Computed values

At the r2SCAN+rVV10 level, TiSn3Te4S4 (#10) shows a ΔEf of -0.52 eV/atom. According to rev-vdW-DF2, In2Ga2S3Se (#160) has an electron effective mass of 0.14 m0. At the r²SCAN level, Cu2SiS3 (#36) (uniaxially strained by +1% along [100]) (remark: without LO-TO splitting) shows a top zone-centre optical mode of 550 cm⁻¹. At the r²SCAN level, LaAu2AgZn2 (#164) (fixed SrAu2AgZn2 cell) shows a ρλ figure of merit for c-axis transport of 18.78 10⁻¹⁶ Ω m². At the PET-OMAD-S (machine-learned potential) level, Rb4Au4SeS3 (#44) shows a Voigt–Reuss–Hill shear modulus of 6.76 GPa, a VRH-averaged elastic modulus E of 17.61 GPa, a maximum zone-centre phonon frequency ω_max of the modelled cell of 331.4 cm⁻¹, an E_mix (ref. RbAuS and RbAuSe, both Cmcm) of 1.062 meV atom⁻¹, a Poisson's ratio (Voigt–Reuss–Hill average) of 0.303 and a longitudinal sound velocity vl (polycrystalline) of 1.993 km/s. At the SevenNet-0 (machine-learned potential) level, Lu2TaBiO8 (#5) shows a ΔEf of -2.67 eV/atom. At the GGA-PBEsol level, GaAl2P3 (Immm) shows a ΔEf of -0.26 eV/atom. At the GGA-PBEsol level, Sr4HfGe3O12 (P-1) shows a ΔEf of -2.61 eV/atom. According to PET-OMAD-S (machine-learned potential), MgGeAsP (#24) has a ΔEf of -0.26 eV/atom. According to r2SCAN+SOC, K2Ag4BiAs (#25) has a ΔEf of -0.16 eV/atom. According to LAK, Al3NPAs (#44) (uniaxially strained by +0.5% along [010]) has a volume of 17.4 A^3/atom. According to PET-MAD-S 1.6 (machine-learned potential), Rb3NbSeTe3 (#160) ((0001) biaxial strain, ε = +2.4%) has a volume of 43.2 A^3/atom. According to GGA-PBEsol, NbMo2Rh (Ama2) has a volume of 15.5 A^3/atom. At the GGA-PBEsol level, SnZn4Se5 (#44) ((001) biaxial strain, ε = +0.5%) shows a lowest zone-center optical phonon frequency (negative if imaginary) of 18.71 cm⁻¹. At the optB88-vdW level, Ba2Zn2OSe2F2 (#139) shows a hole effective mass (harmonic mean over directions) of 2.004 m0. At the optB88-vdW level, Pd3Au (I4/mmm) shows a volume of 15.9 A^3/atom.